Calculations on the V-Mo-Al compound VMo5Al2 in P-4m2, No. 115 with DFT (r2SCAN) yield an optical absorption per unit volume of a small spherical particle in water between 400 and 700 nm of 9.0 μm²/μm³ and an optical absorption per unit volume of a small spherical particle in water between 700 and 1350 nm of 3.3 μm²/μm³.
With DFT (r2SCAN), we obtain for strontium cobalt gallium nitride (Sr2CoGaN) in P4/mmm, No. 123 a 4d-projected local density of states at the Fermi level per eV per strontium atom of 0.26, a 3d-projected local density of states at the Fermi level per eV per cobalt atom of 0.28, a 4s-projected local density of states at the Fermi level per eV per gallium atom of 0.050, a 4p-projected local density of states at the Fermi level per eV per gallium atom of 0.83 and a 2p-projected local density of states at the Fermi level per eV per nitrogen atom of 0.11.